{"compound": "Al3Os2", "space_group": "I4/mmm", "system": "free-standing (110) nanofilm (thickness 0.66 nm), 3 atomic layers thick, [1-1-1] transport direction, T = 300 K", "method": "PBEsol on rescaled r²SCAN geometries", "remark": "not checked against measurements", "ballistic-limit G/W (chemical potential shift Δμ = -0.2 eV) [G₀/nm]": 5.61, "ballistic-limit G/W (chemical potential shift Δμ = -0.1 eV) [G₀/nm]": 5.79, "ballistic-limit G/W (chemical potential shift Δμ = +0.1 eV) [G₀/nm]": 5.07, "ballistic-limit G/W (chemical potential shift Δμ = +0.2 eV) [G₀/nm]": 4.23}